DFT (r2SCAN) run on orthorhombic lanthanum nickel germanide La2Ni2Ge [Immm, No. 71] finished: interband part of Im ε(ω) at a photon energy of 0.5 eV = 44, interband part of Im ε(ω) at a photon energy of 0.75 eV = 38, interband part of Im ε(ω) at a photon energy of 1 eV = 31, interband part of Im ε(ω) at a photon energy of 1.25 eV = 31, interband part of Im ε(ω) at a photon energy of 1.5 eV = 27, interband part of Im ε(ω) at a photon energy of 2 eV = 21